Simulation summary

crystal & space group & case & functional & formation energy [eV] \\
\hline
Sc4Ru3In & P4/mmm & neutral Sc vacancy, 32-atom cell, from the pure elements & SevenNet-l3i5 (machine-learned potential) & 2.3 \\
Mg3Hf2 & R-3m & neutral Mg vacancy defect (next to 12 Mg), 35-atom cell, Mg-rich & PET-MAD-S 1.6 (machine-learned potential) & 1.0 \\